Calculated properties

Crystal; Space group; Functional; Result
GaKTe₂; I4/mcm; DD-RSH-CAM with spin-orbit coupling; offset of the lowest direct gap above the band gap calculated with DD-RSH-CAM 0.41 eV
Pt₃PdMn₄; I4/mmm; DFT (r2SCAN); net spin moment 0.00 μ_B/atom